Computed values

Within r2SCAN, of the electrons alone, at long wavelengths, LiAlF4 (I-4) is found to have an optical birefringence of 0.000 and an index of refraction (n) of 1.200. AuTe2Br (Cmcm) was studied in rev-vdW-DF2, where its magnetization M equals 0.00 Bohr magnetons per atom.